Ag3NaCl4 [I-42m] by r²SCAN+rVV10 -> electron DOS mass m_de 0.33 m_e, conduction band effective density of states N_c at 300 K 4.7e+18 cm^-3, spacing of the two lowest CBs 1.80 eV, effective hole mass 1.7 m_e, effective hole mass for density of states calculations 1.6 m_e, effective valence band density of states (300 K) 5.2e+19 cm^-3
NaCs5Br6 [C2/m] by r²SCAN+rVV10 -> electron DOS mass m_de 0.39 m_e, conduction band effective density of states N_c at 300 K 6.1e+18 cm^-3, spacing of the two lowest CBs 1.19 eV, effective hole mass 5.6 m_e, effective hole mass for density of states calculations 15 m_e, effective valence band density of states (300 K) 1.5e+21 cm^-3